Calculated properties

compound, case, theory, remark, ¹⁷O QCC (C_Q) [MHz]
amorphous InGaZnO4 (cooled at 3 K/ps), "O atom (bonded to 3 In and 1 Zn; 2.78 Å from the defect) at an O vacancy holding two H (charge 0; as two H on metals; the missing O was bonded to 1 In, 1 Ga and 1 Zn; nearest metals Zn at 2.1 Å, In at 2.1 Å, Zn at 2.7 Å, Ga at 3.0 Å and Ga at 3.1 Å)", LAK on r²SCAN geometries, such values missed their lab check; a learned potential made the glass, -1.86